{"formula": "SiSn", "sg": "Imm2", "case": "-1.5% uniaxial strain along [001]", "xc": "MACE-MPA-0 (machine-learned potential)", "energy difference ΔE with respect to the unstrained lattice [meV per atom]": 0.852, "σ (uniaxial, tension positive) [GPa]": -0.615}
{"formula": "PtS2Cl2", "sg": "C2/m", "case": "+2.4% uniaxial strain along [010]", "xc": "rev-vdW-DF2", "energy difference ΔE with respect to the unstrained lattice [meV per atom]": 3.510, "σ (uniaxial, tension positive) [GPa]": 2.350}
{"formula": "LiYS2", "sg": "I41/amd", "case": "+0.8% biaxial strain in the (001) plane", "xc": "mBEEF", "energy difference ΔE with respect to the unstrained lattice [meV per atom]": 1.150, "direction-averaged in-plane stress σip (positive for tension) [GPa]": 1.183}
{"formula": "TiPtSSe₃", "sg": "#6", "case": "+1.5% biaxial (100) strain at constant perpendicular cell length", "xc": "BEEF-vdW", "energy difference ΔE with respect to the unstrained lattice [meV per atom]": 3.881, "direction-averaged in-plane stress σip (positive for tension) [GPa]": 1.845}
{"formula": "LiCu3TiTe4", "sg": "P-43m", "case": "+1.5% biaxial strain in the (111) plane", "xc": "GGA-PBEsol", "energy difference ΔE with respect to the unstrained lattice [meV per atom]": 1.983, "direction-averaged in-plane stress σip (positive for tension) [GPa]": 0.875}
{"formula": "ScSeF", "sg": "#12", "case": "+1.5% equibiaxial strain in (001)", "xc": "rVV10", "energy difference ΔE with respect to the unstrained lattice [meV per atom]": 2.893, "direction-averaged in-plane stress σip (positive for tension) [GPa]": 1.680}
{"formula": "Hf₂S", "sg": "#194", "case": "-1.2% equibiaxial strain in (101̄0)", "xc": "HSE12s+SOC", "energy difference ΔE with respect to the unstrained lattice [meV per atom]": 5.329, "direction-averaged in-plane stress σip (positive for tension) [GPa]": -3.670}
{"formula": "GeSi₂", "sg": "#164", "case": "+1% biaxial (0001) strain at constant perpendicular cell length", "xc": "GFN1-xTB (tight binding)", "energy difference ΔE with respect to the unstrained lattice [meV per atom]": 2.631, "direction-averaged in-plane stress σip (positive for tension) [GPa]": 1.795}
{"formula": "Mg3ZnO4", "sg": "Pm-3m", "case": "+1% biaxial strain in the (001) plane", "xc": "rigid-ion Morse (force field)", "energy difference ΔE with respect to the unstrained lattice [meV per atom]": 1.841, "direction-averaged in-plane stress σip (positive for tension) [GPa]": 3.054}
{"formula": "Al4PAsSb2", "sg": "R3m", "case": "+2.4% shear strain between [1-100] and [11-20]", "xc": "r²SCAN", "energy difference ΔE with respect to the unstrained lattice [meV per atom]": 1.901, "τ_shear [GPa]": 0.998}
{"formula": "Pb₂SeTe", "sg": "#25", "case": "ε = +2.4% along [010], all other strain components zero", "xc": "LDA", "energy difference ΔE with respect to the unstrained lattice [meV per atom]": 6.632, "σ (uniaxial, tension positive) [GPa]": 2.824}
{"formula": "MgZn4S4Se", "sg": "R3m", "case": "+1% biaxial strain in the (0001) plane", "xc": "SOGGA", "energy difference ΔE with respect to the unstrained lattice [meV per atom]": 1.544, "direction-averaged in-plane stress σip (positive for tension) [GPa]": 1.339}
{"formula": "Mg₂CdZnSe₄", "sg": "#115", "case": "-2% equibiaxial strain in (110)", "xc": "r²SCAN", "energy difference ΔE with respect to the unstrained lattice [meV per atom]": 3.592, "direction-averaged in-plane stress σip (positive for tension) [GPa]": -1.133}
{"formula": "Hg2Zn3Se4Te", "sg": "R3m", "case": "-0.5% biaxial strain in the (0001) plane", "xc": "Hartree-Fock", "energy difference ΔE with respect to the unstrained lattice [meV per atom]": 0.450, "direction-averaged in-plane stress σip (positive for tension) [GPa]": -0.509}
{"formula": "Mg₂BrI₃", "sg": "#6", "case": "ε_[010] = +3%, uniaxial", "xc": "r2SCAN+D3(BJ)", "energy difference ΔE with respect to the unstrained lattice [meV per atom]": 3.970, "σ (uniaxial, tension positive) [GPa]": 1.258}
{"formula": "SnGe₃S₄", "sg": "#6", "case": "-1.2% equibiaxial strain in (001)", "xc": "r2SCAN+rVV10", "energy difference ΔE with respect to the unstrained lattice [meV per atom]": 1.983, "direction-averaged in-plane stress σip (positive for tension) [GPa]": -1.232}
{"formula": "fluorite-type PtAl₂", "sg": "#225", "case": "+2.25% [001]/[110] shear strain", "xc": "PET-MAD-S 1.6 (machine-learned potential)", "energy difference ΔE with respect to the unstrained lattice [meV per atom]": 1.114, "τ_shear [GPa]": 0.848}
{"formula": "L21 TiCu₂Al", "case": "ε_[110] = +1.5%, uniaxial", "xc": "PET-OMat-S (machine-learned potential)", "energy difference ΔE with respect to the unstrained lattice [meV per atom]": 1.353, "σ (uniaxial, tension positive) [GPa]": 2.175}
{"formula": "Sr₂SnO₂SeS", "sg": "#8", "case": "-0.5% equibiaxial strain in (100)", "xc": "PET-OMAD-S (machine-learned potential)", "energy difference ΔE with respect to the unstrained lattice [meV per atom]": 0.318, "direction-averaged in-plane stress σip (positive for tension) [GPa]": -0.541}
{"formula": "Al₅PBi₂Sb₂", "sg": "#160", "case": "+1.6% equibiaxial strain in (0001)", "xc": "GAM", "energy difference ΔE with respect to the unstrained lattice [meV per atom]": 4.387, "direction-averaged in-plane stress σip (positive for tension) [GPa]": 1.474}
{"formula": "Fr₆Se₂IBr", "sg": "#187", "case": "-1% equibiaxial strain in (0001)", "xc": "GGA-PBEsol", "energy difference ΔE with respect to the unstrained lattice [meV per atom]": 0.552, "direction-averaged in-plane stress σip (positive for tension) [GPa]": -0.152}
{"formula": "Rb₂K₂SeS", "sg": "#31", "case": "-1% equibiaxial strain in (010)", "xc": "PET-OMat-S (machine-learned potential)", "energy difference ΔE with respect to the unstrained lattice [meV per atom]": 0.754, "direction-averaged in-plane stress σip (positive for tension) [GPa]": -0.353}
{"formula": "ZrSn₂S₂Se₄", "sg": "#156", "case": "ε_[0001] = -1.2%, uniaxial", "xc": "rVV10", "energy difference ΔE with respect to the unstrained lattice [meV per atom]": 0.388, "σ (uniaxial, tension positive) [GPa]": -0.412}
{"formula": "Si₄C₃Ge", "sg": "#25", "case": "+2% equibiaxial strain in (001)", "xc": "r2SCAN+SOC", "remark": "doubtful", "energy difference ΔE with respect to the unstrained lattice [meV per atom]": 8.951}